Computed values

α-cristobalite SiO₂ (101) with silanol number α_OH = 4.9 nm⁻² (single silanols), C atom (in C4H12NO3Si; bonded to 3 H and C; one of 3 alike) of the adsorbed product of the step O-SiH2(NHtBu)* + O3 → O-SiH(NHtBu)(OOOH)* (earlier: SiH2(NHtBu)2 binds at O-H and loses NHtBu as tBuNH2), surface coverage 0.61 nm⁻² by HSE06 ΔSCF on r²SCAN+rVV10 geometries (remark: not checked against measurements; the product may have lower forms) → core-level C 1s binding-energy shift (relative to C bonded to 3 H and C in gaseous SiH2(NHtBu)2) 0.08 eV
cubic Ir-Al compound IrAl in #221, vacancy-assisted Ag migration, occupying the Ir lattice site, associated with a missing Ir atom by RPBE on r²SCAN geometries (remark: not checked against measurements; an upper bound; activation energies built on it missed their lab check) → migration barrier (in all three dimensions) 4.20 eV, top of the highest hop in which the guest moves (above the lowest guest-vacancy pair) 2.46 eV
(001)-oriented polar orthorhombic Hf₀.₅Zr₀.₅O₂ (space group Pca2_1) between short-circuited oxygen-terminated RuO₂(100) electrodes, 8 cation planes thick, ordered alloy, rutile RuO2 strained to fit the film, abrupt single-domain model, polarization counted from cubic fluorite, with 1/2 O removed and 1/2 N added for each outermost cation at its top interface, polarized away from the top interface by RPBE on r²SCAN+rVV10 geometries (remark: not checked against measurements; an electrode reconstructed; an energy is sensitive to spin; the reference film became distorted at an interface; includes any change in the interface's reconstruction) → energy change from the stoichiometric interface (relative to O2 and N2 at 0 K, uncorrected) 2.47 eV per O replaced
Mn replacing Si at the (211) twin in C11b-structured MoSi₂, one segregated atom for every 0.85 nm² of boundary by DFT-PBEsol (remark: not checked against measurements) → Rice-Wang change in the work of separation per solute atom (negative if embrittling) (solute at its most stable site on either fracture surface) 0.44 eV
(0001) surface of β-Si₃N₄ terminated by F (6.0 nm⁻²) and NH (6.0 nm⁻²), etch step (*N)SiF3 + COF2(g) → *N(COF) + SiF4(g) (COF2 breaking the last Si-N back bond; once the site has reacted with 2 HF), A_cell = 1.50 nm² by r²SCAN+rVV10 (remark: not checked against measurements; a better way to the gas may need less) → desorption energy of the gaseous product 0.37 eV
post-reaction complex of the abstraction Nb(CH₃)₃Cl₂ + OH → Nb(CH₂)(CH₃)₂Cl₂ + H₂O in the gas phase, 2S+1 = 2 by ωB97X-D3(BJ) → entropy at 298 K and 1 bar relative to the separated reactants -128.0 J/(mol K), Nb-O distance (additional bond between the two reactants) 2.41 Å, Nb-O Mayer bond order (additional bond between the two reactants) 0.30, total Hirshfeld charge on the first reactant's atoms 0.01 e, net spin population on the first reactant's atoms 1.00
amorphous ternary oxide containing indium and zinc in a mole ratio of 5 to 1, In atom (bonded to 6 O; 2.71 Å from the defect) at interstitial H (charge +1; as a hydroxyl; nearest metals Zn at 2.4 Å, In at 2.6 Å, In at 2.7 Å, In at 3.0 Å and In at 3.1 Å) by LAK on r²SCAN geometries (remark: such values missed their lab check, which had only other elements; a learned potential made the glass) → quadrupole coupling C_Q of ¹¹⁵In 189 MHz
hydroxylated monoclinic ZrO₂(-111) surface carrying 4.5 bridging OH per nm², ordered monolayer of the silanetriol C6H8O3Si (O-H* + R-Si(OH)3 → O-Si(OH)2R* + H2O, R = phenyl) by r²SCAN+rVV10 on rev-vdW-DF2 geometries (remark: not checked against measurements; the silanes aren't cross-linked; a small difference, which magnifies errors; at one density or more, includes a rearrangement of the surface; at one density or more, protons moved, so the layer isn't quite the equation's product) → reaction energy per added molecule (on going from 2.25 to 4.51 per nm², negative if favourable) -1.0 eV
cubic boron arsenide in #216, In_B at the B core of the 90° Shockley partial dislocation, Burgers vector 1/6⟨112⟩, line along ⟨110⟩, glide plane (111), core structure: glide set, with the double-period reconstruction, one defect per 13.5 Å of line by dielectric-dependent r²SCAN hybrid on r²SCAN geometries (remark: the same calculation in r2SCAN missed its lab check in Si) → binding energy to the dislocation (positive if they attract, charge 0) 1.51 eV
Rh_5/m-HfO₂(-111) with 2.3 terminal OH/nm² and 2.3 bridging OH/nm², lowest total energy among the structures sampled, no cluster-surface reaction by rev-vdW-DF2 (remark: the same calculation in r2SCAN+rVV10 missed its lab check; may include a change of the surface itself; rests on an intact structure that is metastable against reacting with the surface) → energy to detach one atom as an isolated adatom 1.43 eV
SiC in F-43m, S on C's site at the perfect screw dislocation, Burgers vector 1/2⟨110⟩, line along ⟨110⟩, core structure: glide set, reconstructed with a double period, one defect per 12.3 Å of line by dielectric-dependent r²SCAN hybrid on r²SCAN geometries (remark: the same calculation in r2SCAN missed its lab check in Si) → binding energy to the dislocation (positive if they attract, charge +2) 0.86 eV
amorphous In₂O₃, O atom (neighbours In at 2.12 Å (which has 4 O), In at 2.15 Å (6 O), In at 2.32 Å (6 O), In at 2.35 Å (6 O); 3.56 Å from the defect) at interstitial H (charge -1; as H on metal; nearest metals In at 2.0 Å, In at 2.1 Å, In at 2.4 Å, In at 2.8 Å and In at 3.3 Å) by HSE06 ΔSCF on r²SCAN geometries (remark: not checked against measurements; a learned potential made the glass; usually not the lowest form at this charge; without the cell's charged background, about 0.2 eV higher per unit of positive charge) → core-level O 1s binding-energy shift (relative to its element's mean in the defect-free film) 0.01 eV
CH₂OH adsorbed on a (111) rhodium surface already carrying 1.9 acetylacetonate groups per square nanometer, 1.57 nm² cell, acac: acetylacetonate by RPBE//rev-vdW-DF2 (remark: the same calculation in rev-vdW-DF2 missed its lab check on clean surfaces) → formation energy (against CH4(g), H2O(g) and H2(g)) 1.92 eV
film of SiO₂ on (001) Si₀.₇₅Ge₀.₂₅ fully strained to Si, O atom (bonded to 2 Si at 1.59 to 1.70 Å with an angle of 163°; 2.4 Å from the defect's centre; 0.4 Å into the Si0.75Ge0.25 from the interface) at a Ge vacancy (charge -1; spin moment 1 μB; 2.1 Å into the Si0.75Ge0.25 from the interface) in a stack by PBEsol ΔSCF on HSE06 geometries (remark: atoms' shifts narrowly missed their lab check; one small model of the interface; the alloy is an ordered stand-in; the mean of any spin-split line) → core-level O 1s binding-energy shift (relative to the same atom without the defect) -1.07 eV
elementary step SiH₃N(CH₃)₂* → N(CH₃)₂* + SiH₃* on the Si-terminated tetragonal WSi₂(112) slab bearing 6.4 Br per nm², slab cell with a surface area of 1.24 nm² by r²SCAN+rVV10//rev-vdW-DF2 (remark: the same calculation in rev-vdW-DF2 missed its lab check on clean surfaces' barriers; the surface itself rearranges; the layer has a lower arrangement that the search missed) → activation barrier from the adsorbed reactant 1.77 eV
reaction MoCp2Cl2(g) + 2 CH3CH2OH(g) → Mo(s) + 2 CpH(g) + 2 CH3CHO(g) + 2 HCl(g) by RPBE//rev-vdW-DF2 (remark: this method missed its lab check, putting depositions too far uphill) → electronic reaction energy 1.99 eV, reaction free energy with each gas at 1 bar (200 °C) -0.81 eV, reaction free energy with each gas at 1 bar (300 °C) -1.29 eV, reaction free energy with each gas at 1 bar (400 °C) -1.77 eV
Mg at the Ir Σ3 (111)[1-10] symmetric tilt GB (fcc), substituting for Ir on the boundary plane, one solute atom per 0.77 nm² by DFT-r2SCAN (remark: this method missed its lab check) → segregation energy from a substitutional site in bulk Ir (negative if bound) -0.19 eV
polar orthorhombic (Pca21) ZrO2 with Ga on 6.25% of the cation sites and compensating vacancies on 1.56% of the O sites, (001) film at +2% biaxial strain, one quasi-random Zr30Ga2O63 cell, lowest unconstrained path found for polarization reversal in 32 formula units by r²SCAN+rVV10 → volume per cation site (at the transition state) 34.73 Å³, calculated band gap (at the transition state) 4.04 eV
the reaction Ru(EtCp)(dmpd)* + O* → Ru(EtCp)* + CH3C(CH2)CHC(CH3)CH2O* on Ru(10-11), dmpd: 2,4-dimethylpentadienyl by harmonic transition-state theory on r²SCAN+rVV10//rev-vdW-DF2 (remark: the same calculation in rev-vdW-DF2 missed its lab check on barriers; only an estimate, as no saddle converged) → log10 of the forward rate constant in s⁻¹ (200 °C, per site at unit coverages) 6.2, log10 of the forward rate constant in s⁻¹ (300 °C, per site at unit coverages) 7.4, log10 of the forward rate constant in s⁻¹ (400 °C, per site at unit coverages) 8.2, log10 of the backward rate constant in s⁻¹ (300 °C, per site at unit coverages) -13.1
HfB2 in P6/mmm, AlB2-type structure, in shear on (0001) along [1-100], other stresses relaxed by DFT-r2SCAN → true shear stress (at 21% shear strain) 41.7 GPa
amorphous ternary oxide containing gallium and zinc in a mole ratio of 5 to 1, O atom (bonded to 3 Ga and 1 Zn; 3.74 Å from the defect) at interstitial H (charge -1; as H on metal; nearest metals Zn at 1.7 Å, Ga at 1.7 Å, Zn at 2.5 Å, Ga at 2.9 Å and Ga at 3.1 Å) by DFT-r2SCAN (remark: such values missed their lab check; a learned potential made the glass; usually not the lowest form at this charge) → quadrupole coupling C_Q of ¹⁷O 3.57 MHz, field-gradient asymmetry η 0.13
rutile germania, N-N pair (N_O–N_O), charge -1, spin 1/2, about C1 symmetry, nucleus: N with 3 Ge at 1.90 to 1.92 Å, part of the defect and with the most spin by DFT-HSE06 → principal ¹⁴N hyperfine value (smallest in size) -7.32 MHz, principal ¹⁴N hyperfine value (middle in size) -7.74 MHz, principal ¹⁴N hyperfine value (largest in size) 114 MHz, core-polarization part of the isotropic ¹⁴N hyperfine coupling -41.2 MHz
corundum (aluminum oxide), N-Ga pair (N_O–Ga_Al), charge 0, spin 1/2, about C1 symmetry, nucleus: Al with 5 O at 1.86 to 2.00 Å and 1 N at 1.89 Å, 1.89 Å from the atom with the most spin by r²SCAN on HSE06 geometries (remark: the isotropic part lacks core polarization) → isotropic ²⁷Al hyperfine coupling a -23.7 MHz, axial ²⁷Al hyperfine coupling b (A∥ = a + 2b) 1.23 MHz
non-crystalline In–Ga–Zn oxide with [In]:[Ga]:[Zn] = 1:1:2, Zn atom (bonded to 5 O at 1.97 to 2.18 Å), quenched structure 7, no defects by r²SCAN with semicore states (remark: such values missed their lab check; a learned potential made the glass) → quadrupole coupling C_Q of ⁶⁷Zn 19.8 MHz
O vacancy with 2 N in place of 2 O beside it near the interface of orthorhombic Hf0.5Zr0.5O2(100) on amorphous Al2O3, depth in a-Al₂O₃ = 0.0 Å, relative to interface 1 by DFT-r2SCAN (remark: one site in one model; the glass itself may hold the carrier; the defect moves or rebonds away from this site; includes a wider rearrangement of the stack; the same calculation in HSE06 missed its lab check) → transition level above valence band of orthorhombic Hf0.5Zr0.5O2 (0/-1) 4.08 eV, transition level above valence band of orthorhombic Hf0.5Zr0.5O2 (-1/-2) 4.17 eV
an O vacancy with added N near the interface of amorphous La2O3 on amorphous SiO2, 1.8 Å into the amorphous La2O3 from interface 1 by DFT-HSE06 (remark: one site in one model; the passivant doesn't stay bonded at the defect; includes a wider rearrangement of the stack; an unsure charge correction; its depth differs with its charge; this method missed its lab check) → transition level above valence band of amorphous La2O3 (+4/+1) 2.30 eV
CF2 adsorbed on fluorinated hexagonal La2O3(0001), with 15.0 F per nm², coverage 0.83 per nm², intact by RPBE-D3//r²SCAN+rVV10 (remark: not checked against measurements; one of several forms of this termination; the surface is metastable, as it has a lower form) → adsorption energy (negative if bound) -0.32 eV
CH₂CHNH₂ adsorbate on NiAl(100), Al-terminated by detailed balance with unit sticking on rev-vdW-DF2 (remark: this method missed its lab check on binding energies) → log10 of the desorption rate constant in s⁻¹ (200 °C) -8.4, log10 of the desorption rate constant in s⁻¹ (300 °C) -3.7, log10 of the desorption rate constant in s⁻¹ (400 °C) -0.4
amorphous ternary oxide containing indium and gallium in a mole ratio of 3 to 1, In atom (bonded to 5 O; 3.08 Å from the defect) at interstitial H (charge -1; as a hydroxyl; nearest metals In at 2.5 Å, Ga at 2.7 Å, In at 2.8 Å, In at 2.8 Å and In at 3.1 Å) by HSE06 on r²SCAN geometries (remark: such values missed their lab check, which had only other elements; a learned potential made the glass; metals trap two of the electrons, and in HSE06 such forms are almost never as stable as charge +1; the sign means little, as η is near 1) → quadrupole coupling C_Q of ¹¹⁵In 181 MHz
CoSi2 in Fm-3m, La migration by the vacancy mechanism, on Si's site, paired with a vacancy of Si by DFT-r2SCAN (remark: a structure wasn't relaxed in its final electronic state) → Bader charge of La (in the lowest state) 1.49 e, magnetic moment of La (in the lowest state) 0 μB, relaxation volume (in the lowest state) 5.0 Å³, shortest La-Si distance (in the lowest state) 3.05 Å, shortest La-Co distance (in the lowest state) 3.15 Å
zircon (ZrSiO₄), N-for-O substitution (N_O), net magnetization 1 μB (q = +2), 0 μB (q = +1), metastable geometry for q = +2 by DFT-HSE06 (remark: one charge is never the lowest (negative U); the same atoms are lower as another defect) → transition level above valence band (+2/+1) 0.99 eV, transition level below conduction band (+2/+1) 5.47 eV
MgZnO2 (Pmc21) with Nb on 12.5% of the Mg sites (2.6×10²¹ cm⁻³), ordered alloy, periodic array of neutral dopants, at the undoped r2SCAN lattice, no spin-orbit coupling by LAK on r²SCAN geometries (remark: not checked against measurements) → mean energy of the minority-spin Nb d level in the conduction band (above the valence band edge) 6.11 eV, bottom of the minority-spin Nb d level in the conduction band (above the valence band edge) 5.58 eV, top of the minority-spin Nb d level in the conduction band (above the valence band edge) 7.62 eV, filling of the minority-spin Nb d level in the conduction band 0.0 %, share on Nb of the minority-spin Nb d level in the conduction band 60 %